DFT results

| Crystal | Symmetry | System | Functional | Remark | Result |
|---|---|---|---|---|---|
| ordered Sr0.5Ca1.5O3 | P4/nmm | (001) surface | band alignment in G0W0 (on r2SCAN's bands) | the crystal distorts in a learned potential | ionisation energy of the most stable surface (G₀W₀) 6.67 eV; E_vac − E_CBM (G0W0, most stable face) 0.92 eV |
| Cs15Ca16CrI16Br32 | Cm | - | r2SCAN0 | the magnetic order is undecided | maximum magnetic moment on an individual atom 4.37 Bohr magnetons; net magnetization 0.02 T |